When hexagonal RuN₃O₃I [P6₃mc] (in the RuN₃O₃Br lattice) is calculated with HSE06+D3 (remark: doubtful), the average electron effective mass is 6.84 m₀. We ran DFT-PBEsol on cubic Sc₂GeO₄ [Fd3̄m] and found that its average electron effective mass is 0.96 m₀. We ran rVV10 on C11H24Cl6Ga2Te2 [P-1] (at 1 GPa) (remark: doubtful) and found that its average electron effective mass is 2.12 m₀. When monoclinic Be₂Si₂P₃Sb [C2] is calculated with DFT-HSE06, the average electron effective mass is 0.28 m₀. When trigonal SrB₂O₃F₂ [P31m] is calculated with SCAN+rVV10, the average electron effective mass is 0.50 m₀. We ran DFT-r2SCAN on Ge4SeTe3 [Pm] (-1.6% uniaxial strain along [100]) (remark: doubtful: the cells may differ in a second way, such as a distortion that only some of them made, so their differences needn't come from the stated change) and found that its average electron effective mass is 0.15 m₀. When W2MoSe4Te2 [P3m1] (+1.5% biaxial strain in the (0001) plane) is calculated with rev-vdW-DF2, the average electron effective mass is 0.46 m₀. We ran DFT (LDA) on tetragonal Ba₅Se₄Te [I4/m] (remark: doubtful) and found that its average electron effective mass is 0.34 m₀. We ran MS-B86bl on MgZn2WN4 [I-42m] and found that its average electron effective mass is 0.60 m₀. When tetragonal CuAlSiO₄ [I4̄] is calculated with DFT-PBEsol, the average electron effective mass is 0.42 m₀. We ran DFT-PBEsol on trigonal ScAl₆GaP₈ [P3m1] and found that its average electron effective mass is 2.59 m₀. We ran SCAN on Nb2MoO8 [Cmm2] (+2% biaxial strain in the (001) plane) and found that its average electron effective mass is 2.51 m₀.